α-quartz silica, point defect Pd$_{Si}$, net spin 2 μB at charge 0 and 1 μB at charge -1, in a metastable form at charge 0 / r2SCAN (remark: a lower state was found; such values missed their lab check) / luminescence band width at 0 K for capture of an electron by the defect with charge 0: 0.53 eV / emission FWHM at 0 K for hole capture in charge state -1: 0.52 eV
the 180° domain wall on (010) in polar orthorhombic (Pca21) Hf0.5Zr0.5O2, with the tetragonal pattern kept and the polar layers in register, cations ordered in planes that alternate along c, at -1% biaxial strain across the polar axis / LDA on r²SCAN+rVV10 geometries (remark: not checked against measurements) / domain wall energy: 428 mJ/m² / barrier for rigid one-step wall motion, O staying in its cation tetrahedron: 8.7 mJ/m²
fluorinated (0001)-oriented α-Al$_{2}$O$_{3}$ slab with 15.3 F atoms per nm² in bridging positions, surface Al atom (bonded to 3 O and 2 F; 1.2 Å below the adsorbate-free surface's top heavy atom) beside reacted SiH2 (turned into FH2Si (with F from the slab, on Al)), coverage 0.73 per nm² / HSE06 ΔSCF on r²SCAN+rVV10 geometries (remark: its lab check passed, but had no case like this; other products may be lower) / aluminum 2p3/2 core-electron binding energy shift (ΔCEBE) from the same level in the substrate: 0.35 eV
reaction AlH2(dmap)* → AlH2* + dmap* on Al-terminated θ-CuAl2(001), dmap: 1-dimethylamino-2-propoxide / harmonic transition-state theory on rev-vdW-DF2 (remark: this method missed its lab check on barriers; DFT didn't follow the whole path) / log10(k$_{f}$/s⁻¹) at 200 °C: -0.1 / log10(k$_{f}$/s⁻¹) at 300 °C: 2.3 / log10(k$_{f}$/s⁻¹) at 400 °C: 4.0 / log10 of the reverse rate constant in s⁻¹ at 300 °C, per site at unit coverages: 4.2 / log10 of the reaction probability per incident gas molecule at 300 °C: 0.0
a-In–Ga–Zn–O with cation ratio In:Ga:Zn = 1:3:6, O atom (of a hydroxyl; neighbours Zn at 2.08 Å (which has 5 O), Zn at 2.15 Å (5 O), In at 2.32 Å (6 O); H at 0.966 Å; 0.97 Å from the defect) at interstitial H (charge +1; as a hydroxyl; nearest metals Zn at 2.5 Å, Zn at 2.5 Å, Zn at 2.5 Å, In at 2.6 Å and Zn at 3.1 Å) / r²SCAN with half a core hole (remark: such values missed their lab check; a learned potential made the glass) / ΔE$_{onset}$ (O K-edge XAS, relative to the same atom without the defect): 1.98 eV / shift in the center of gravity of the O K-edge absorption relative to the same atom without the defect: 1.37 eV
isolated slab with 6 metal-atom layers built from bulk P42/nmc Hf$_{0.5}$Zr$_{0.5}$O$_{2}$ in the (110) orientation, indexed on a 3.6 × 3.6 × 5.2 Å cell, Hf and Zr in alternate planes, with 2 HF taken up on each face per 26 Å² cell / HSE06 on r²SCAN+rVV10 geometries (remark: not checked against measurements; it may have no barrier to the lower form; sensitive to the arrangement of H; only metastable) / abs(E$_{vac}$(top face) − E$_{vac}$(bottom face)): 0.00 eV / IE shift vs. bare film (from bulk E$_{v}$, avg. of both faces): -0.60 eV
Ti-doped monoclinic Hf$_{0.5}$Zr$_{0.5}$O$_{2}$ (P21/c) with 6.25% of cation sites substituted, clamped to the polar phase's (001) plane at +1% biaxial strain, in its own lowest orientation, one quasi-random Hf15Zr15Ti2O64 cell / PBEsol (remark: not checked against measurements) / pseudocubic short-axis length: 5.064 Å / middle pseudocubic lattice parameter: 5.215 Å / pseudocubic long-axis length: 5.286 Å
dissociation of adsorbed CH$_{2}$ into CH* and H* on Al-terminated RuAl(100) / rev-vdW-DF2 (remark: this method missed its lab check) / reaction barrier measured from the adsorbed reactant: 1.45 eV
porous organosilicate glass (SiCOH) with a CH3:Si ratio of 2:3 (Si$_{27}$C$_{18}$O$_{45}$H$_{54}$ model), one H2O molecule, at one cell's lowest site, centred 2.37 Å from the nearest atom of the undisturbed glass, closest contact H to O 2.02 Å / rev-vdW-DF2 on r²SCAN+rVV10 geometries (remark: not checked against measurements; the glass is a bond-switching model) / incorporation energy E$_{inc}$ (free-gas reference, negative means bound): -0.45 eV
the Σ27 (115)[1-10] symmetric tilt grain boundary in fluorite NiSi2 / r²SCAN + Landauer transport (remark: this method missed its lab check on pure metals' clean boundaries; may not be converged) / RA: 4.11 fΩ m² / ⟨R⟩, average electron reflection probability: 68.4 % / area-normalized Landauer conductance: 0.1663 ×10¹⁵ S/m²
a-In–Ga–Zn–O with cation ratio In:Ga:Zn = 5:1:6, O atom (bonded to 2 In and 1 Ga; 2.59 Å from the defect) at interstitial H (charge -1; as H on metal; nearest metals Ga at 1.6 Å, Ga at 2.4 Å, Zn at 2.4 Å, Zn at 2.9 Å and In at 3.2 Å) / r2SCAN (remark: such values missed their lab check; a learned potential made the glass; usually not the lowest form at this charge) / ¹⁷O QCC (C_Q): 5.14 MHz / quadrupole asymmetry parameter η: 0.60
clean Ru(0001), F atom (bonded to C, and to Ru of the surface) of intact adsorbed CF2, coverage 0.99 per nm² / RPBE ΔSCF on r²SCAN+rVV10 geometries (remark: not checked against measurements) / F 1s XPS chemical shift referenced to F bonded to C in the free CF$_{2}$ molecule after addition of the adsorbate-free surface's work function: -5.41 eV
gas-phase reaction SiMe3(NMe2) → SiHMe3 + MeN=CH2 / PBE0-D3(BJ) / imaginary frequency of the transition state (absolute value): 653 cm^-1 / C···H separation in the TS structure for the bond undergoing scission: 1.446 Å / Si···N separation in the TS structure for the bond undergoing scission: 2.250 Å / transition-state Si-H bond length (bond being formed): 1.656 Å
Pca2₁ ZrO$_{2}$ with 9.38% Sr on cation sites, compensated by vacancies on 4.69% of O sites, stress-free, one quasi-random Zr29Sr3O61 cell, single domain, axis 1 the long one and 3 along the polarization as counted from fluorite / PBEsol (remark: not checked against measurements) / stiffness matrix element C44: 62 GPa / stiffness matrix element C55: 52 GPa / stiffness matrix element C66: 73 GPa
oxygen interstitial in a-Ga$_{2}$O$_{3}$, charge -1, with O bonded to Ga at 1.90 Å, Ga at 2.07 Å, Ga at 2.09 Å / r2SCAN (remark: a learned potential made the glass) / Bader charge on that O atom: -1.06 e
α-silicon nitride (space group P31c), point defect O$_{i}$ / DD-RSH-CAM (remark: this charge state isn't settled) / shortest O–N separation, defect charge +2: 1.19 Å
Ge (Fd-3m) with As on 1.56% of the Ge sites (6.8×10²⁰ cm⁻³), periodic array of neutral dopants, at the undoped r2SCAN lattice, no spin-orbit coupling, conduction band edge taken at L / TASK on r²SCAN geometries (remark: not checked against measurements; the sampled k-points may miss some valleys) / penetration of the Fermi level into the conduction band of the impurity-free host with as many electrons in a uniform positive background: 0.419 eV
interstitial C at the coincidence interface of Pnma NiSi(010) with Ta-terminated WC-type TaN(0001), one solute atom per 1.42 nm², matched at 5:19 surface cells, rotated by 7.4°, TaN strained by 3.5% and -3% / RPBE (remark: the same calculation in r2SCAN missed its lab check; an idealized interface, with no sites tried inside the TaN; the conductor would break within itself first) / solute-induced change in the work of separation per solute atom in the Rice-Wang model, solute on the TaN side after fracture (negative = embrittling): -1.07 eV
SiH$_{3}$Cl* → SiH$_{2}$Cl* + H* on Si-terminated C54-TiSi$_{2}$(111) with 10.3 Cl/nm² preadsorbed, 1.36 nm² cell / optB88-vdW//rev-vdW-DF2 (remark: the same calculation in rev-vdW-DF2 missed its lab check on clean surfaces' barriers; the surface itself rearranges; the layer rearranges into a lower form than its reference; an adsorbed state may be short-lived; the layer has a lower arrangement that the search missed; counts from the reactant's rearranged layer; the top may be too high, as its layer is in a higher form than the reactant's; may include a further rebuilding of the surface) / reverse reaction barrier with respect to separately adsorbed products: 1.58 eV
Cl$_{2}$ adsorbed on H-terminated Si(100)-(2×1) with one H per dimer atom, coverage 0.85 per nm², intact / r²SCAN+rVV10 (remark: not checked against measurements; at best metastable, as a reacted form is lower in r2SCAN+rVV10) / E$_{slab}$+ads − E$_{slab}$ − E$_{ads}$,free: -0.26 eV
dissociation of adsorbed CH$_{3}$CNCH$_{3}$ into adsorbed CH$_{3}$NCCH$_{2}$ and an adsorbed H atom on Si-terminated IrSi(011) (axes b < a < c) / harmonic transition-state theory on r²SCAN+rVV10//rev-vdW-DF2 (remark: the same calculation in rev-vdW-DF2 missed its lab check on barriers) / log10(k$_{f}$/s⁻¹) at 200 °C: 2.3 / log10(k$_{f}$/s⁻¹) at 300 °C: 4.1 / log10(k$_{f}$/s⁻¹) at 400 °C: 5.3 / log10 of the reverse rate constant in s⁻¹ at 300 °C, per site at unit coverages: 5.0
zinc-blende gallium arsenide (space group F-43m), point defect C$_{i}$, charge 0, spin 1, about Cs symmetry, nucleus: As with 4 Ga at 2.42 to 2.46 Å, 4.91 Å from the atom with the most spin, mean of 2 alike / HSE06 / arsenic-75 quadrupolar coupling constant C$_{Q}$: 16.4 MHz / η: 0.76 / ∫(ρ↑ − ρ↓) dV over the atom's Voronoi cell: 0.029 electrons / l = 0 projected spin population in the atom's PAW sphere: 0.003 electrons / p-orbital spin population in the atom's PAW sphere: 0.012 electrons / d-orbital spin population in the atom's PAW sphere: 0.001 electrons
addition channel of the gas-phase MoO$_{2}$Br$_{2}$ + SiH$_{4}$ reaction leading to MoH(O)(SiH$_{3}$O)Br$_{2}$ / ωB97M-V//ωB97X-D3(BJ) (remark: not checked against measurements) / reaction enthalpy ΔH$_{r}$ (298 K): -50.5 kJ/mol / ΔG$_{r}$ at 1 bar and 100 °C: -1.2 kJ/mol / ΔG$_{r}$ at 1 bar and 200 °C: 12.7 kJ/mol / ΔG$_{r}$ at 1 bar and 300 °C: 26.5 kJ/mol / ΔG$_{r}$ at 1 bar and 400 °C: 40.3 kJ/mol
single Ru adatom on monolayer h-BN / r²SCAN+rVV10 (remark: this method missed its lab check on barriers) / minimum activation energy for surface diffusion by hopping: 0.342 eV